Computed values

## WC (P-6m2), P migration by the interstitial mechanism, at rest P takes a site of C and pushes that atom out
DFT (r2SCAN) results
remark: not checked against measurements; the small cell strains the interstitial, raising its energy; the small cell strains the saddle, raising its energy; the barrier within one plane is at rougher settings; one hop wasn't confirmed by a DFT saddle, so a barrier may be higher
migration energy Em within the (001) plane excluding ZPE: 2.28 eV
energy barrier to diffusion parallel to the (001) plane including zero-point vibrational energy: 2.26 eV